{"formula": "CaNiCuZn", "sg": "R3m, No. 160", "xc": "r2SCAN", "Ni 3d orbital occupancy per atom": 9.1, "barycentre of the filled part of the Ni 3d band referenced to the Fermi energy [eV]": -1.52, "Cu 3d orbital occupancy per atom": 9.8, "barycentre of the filled part of the Cu 3d band referenced to the Fermi energy [eV]": -3.25, "Zn 3d orbital occupancy per atom": 10, "barycentre of the filled part of the Zn 3d band referenced to the Fermi energy [eV]": -7.33}
{"formula": "SrPd2PtAs", "sg": "P4/nmm, No. 129", "xc": "r2SCAN", "maximum ρλ over the transport axes [×10⁻¹⁶ Ω m²]": 24.8}
{"formula": "PbInI2Cl", "sg": "Cmcm, No. 63", "xc": "r2SCAN+rVV10 shifted to the HSE06 gap", "n_a(589 nm)": 2.82, "refractive index along the b axis at 589 nm": 2.73, "refractive index along the c axis at 589 nm": 2.54}
{"formula": "Mn3Ni4Al", "sg": "I4/mmm", "xc": "r2SCAN", "small-sphere absorption in water over the 400–700 nm range [μm²/μm³]": 19, "small-sphere absorption in water over the 700–1350 nm range [μm²/μm³]": 7.6}
{"formula": "K3BrCl2", "sg": "P-3m1, No. 164", "xc": "r2SCAN+rVV10", "average volume of potassium atoms by Bader partitioning [Å3]": 21.5, "average volume of bromine atoms by Bader partitioning [Å3]": 46.2, "average volume of chlorine atoms by Bader partitioning [Å3]": 39.9}
{"formula": "Rb3Ce(AsO4)2", "sg": "P-3m1", "xc": "r2SCAN+U", "electron effective mass m_n* (density of states) [m0]": 13, "effective density of states in the conduction band at 300 K [per cm³]": 1.2e+21, "splitting between the lowest CB and the next like-spin CB [eV]": 0.00, "separation between the spin-up and spin-down conduction band minima [eV]": 0.13, "m_dh* [m0]": 27, "effective density of states at the valence band edge at 300 K [per cm³]": 3.5e+21}
{"formula": "Sr2AgGa4Al3", "sg": "P-4m2, No. 115", "xc": "r2SCAN", "wavelength of the reflectance dip [nm]": 620, "dip reflectivity R_dip [%]": 50}
{"formula": "Sr3Ni2P3", "sg": "Cmcm, No. 63", "xc": "r2SCAN", "maximum ρλ over the transport axes [×10⁻¹⁶ Ω m²]": 133}
{"formula": "LaAgOSe", "sg": "P4/nmm, No. 129", "xc": "r2SCAN", "ΔE_hull [meV/atom]": 0.0, "cohesive energy E_c [eV atom⁻¹]": 5.26, "mass per unit volume [g cm⁻³]": 7.07}
{"formula": "RhIrPt2", "sg": "P4mm, No. 99", "xc": "r2SCAN", "maximum ρλ over the transport axes [×10⁻¹⁶ Ω m²]": 7.23}
{"formula": "Pt6CuSn", "sg": "P4/mmm, No. 123", "xc": "r2SCAN", "plasma energy ħω_p [eV]": 4.86, "Fermi velocity v_F (rms) [×10⁵ m/s]": 3.76, "product of resistivity and mean free path [×10⁻¹⁶ Ω m²]": 8.54, "plasma frequency along the direction where it is lowest [eV]": 4.82, "maximum plasma energy ħω_p [eV]": 4.88, "ρλ product along the best axis [×10⁻¹⁶ Ω m²]": 8.49}
{"formula": "Ti3MnNi2Al3", "sg": "P-62m, No. 189", "xc": "r2SCAN", "compression modulus [GPa]": 144}
{"formula": "CaY3Fe", "sg": "Pm-3m, No. 221", "xc": "r2SCAN", "small-sphere absorption in water over the 400–700 nm range [μm²/μm³]": 22, "small-sphere absorption in water over the 700–1350 nm range [μm²/μm³]": 6.1}
{"formula": "Hf2(PO4)2(SeO4)", "sg": "Cc", "xc": "r2SCAN", "average volume of hafnium atoms by Bader partitioning [Å3]": 10.0, "average volume of phosphorus atoms by Bader partitioning [Å3]": 2.8, "average volume of selenium atoms by Bader partitioning [Å3]": 8.0, "average volume of oxygen atoms by Bader partitioning [Å3]": 17.1}
{"formula": "Mg5AgIn4", "sg": "P4/mmm, No. 123", "xc": "r2SCAN", "unscreened free-electron (Drude) plasma energy [eV]": 8.26, "minimum unscreened plasma energy over polarizations [eV]": 7.16, "lowest plasmon energy [eV]": 11.16, "localized surface plasmon resonance quality factor −ε_1/ε_2 at 633 nm": 1.9, "solar absorptance of an opaque sample [%]": 15, "luminous transmittance of a 10 nm thick film [%]": 20}
{"formula": "BaIn2Te2Se2", "sg": "Cccm, No. 66", "xc": "r2SCAN+rVV10", "C11 [GPa]": 69.5, "C12 [GPa]": 16.4, "C13 [GPa]": 16.9, "C22 [GPa]": 43.4, "C23 [GPa]": 13.7, "C33 [GPa]": 45.0}